{"compound": "O_i in a-In-Ga-Zn-O (In:Ga:Zn = 2:1:2)", "system": "mean over sites", "method": "HISS", "remark": "a learned potential made the glass; not checked against measurements; it may sooner change its charge at some sites; a lower hop is often missed", "lowest single-hop barrier (charge -2, the spare oxide ion moves on) [eV]": 0.60}
{"compound": "interstitial H in non-crystalline In-W oxide of metal ratio In:W = 5:1", "system": "mean over 3 sites with 3 In around the site", "method": "DFT-HSE06", "remark": "a learned potential made the glass; not checked against measurements; in r2SCAN it would probably ionise first at some sites", "lowest E_m for one H jump from metal to metal, charge -1 [eV]": 0.68}
{"compound": "interstitial H in amorphous In2O3 (in cells of 150 atoms)", "system": "mean over sites", "method": "HISS", "remark": "a learned potential made the glass; not checked against measurements", "lowest single-hop oxygen-to-oxygen proton migration barrier, charge +1 [eV]": 0.85}
{"compound": "N2 molecule at an interstitial site in amorphous InGaZnO with an In:Ga:Zn ratio of 4:2:3", "system": "mean over sites beside voids", "method": "DD-PBE0", "remark": "a learned potential made the glass; not checked against measurements; a lower hop is often missed; one hop doesn't show how mobile it is", "minimum activation energy for a single N2 diffusion jump in the 0 charge state [eV]": 1.92}
{"compound": "interstitial H in non-crystalline Sn-Zn oxide of metal ratio Sn:Zn = 1:2", "system": "mean over sites", "method": "HISS", "remark": "a learned potential made the glass; not checked against measurements; in r2SCAN it would probably ionise first at some sites", "lowest E_m for one H jump from metal to metal, charge -1 [eV]": 1.08}
{"compound": "interstitial O in non-crystalline In-Zn oxide of metal ratio In:Zn = 1:2", "system": "mean over sites", "method": "HSE06 (relaxed in HSE06)", "remark": "a learned potential made the glass; not checked against measurements; it may sooner change its charge at some sites; a lower hop is often missed", "lowest single-hop barrier (charge -2, the spare oxide ion moves on) [eV]": 0.80}
{"compound": "substitutional F at the O site in amorphous Ga2O3", "system": "mean over sites", "method": "DFT-r2SCAN", "remark": "a learned potential made the glass; not checked against measurements; a lower hop is often missed; one hop doesn't show how mobile it is", "minimum hopping barrier E_b of F in charge state +1 [eV]": 1.37}
{"compound": "one H atom captured in an O vacancy in a-InHfZnO_x (In:Hf:Zn = 3:1:2)", "system": "mean over sites", "method": "HSE06 (relaxed in HSE06)", "remark": "a learned potential made the glass; not checked against measurements", "ΔE‡ of the lowest-barrier hop from H on metal to hydroxyl, defect charge +1 [eV]": 1.39}
{"compound": "interstitial H in amorphous Ga-Sn oxide (Ga:Sn = 1:1)", "system": "mean over sites", "method": "HISS", "remark": "a learned potential made the glass; not checked against measurements", "lowest single-hop oxygen-to-oxygen proton migration barrier, charge +1 [eV]": 0.75}
{"compound": "low-density amorphous InGaZnO4 (5.24 g/cm³) with one O atom replaced by F", "system": "mean over sites", "method": "HSE06 (relaxed in HSE06)", "remark": "a learned potential made the glass; not checked against measurements; a lower hop is often missed; one hop doesn't show how mobile it is", "minimum hopping barrier E_b of F in charge state +1 [eV]": 1.28}
{"compound": "substitutional hydrogen on an oxygen site (H_O) in amorphous SnO2", "system": "mean over 3 sites with 2 Sn around the site", "method": "DFT-HSE06", "remark": "a learned potential made the glass; not checked against measurements; in r2SCAN it would probably ionise first at some sites", "ΔE‡ of the lowest-barrier hop from H on metal to hydroxyl, defect charge +1 [eV]": 0.60, "lowest E_m for one H jump from metal to metal, charge +1 [eV]": 2.06}
{"compound": "F_i in a-In-Ga-Zn-O (In:Ga:Zn = 3:1:1)", "system": "mean over sites", "method": "HSE06 (relaxed in HSE06)", "remark": "a learned potential made the glass; not checked against measurements; a lower hop is often missed; one hop doesn't show how mobile it is", "minimum hopping barrier E_b of F in charge state -1 [eV]": 0.89}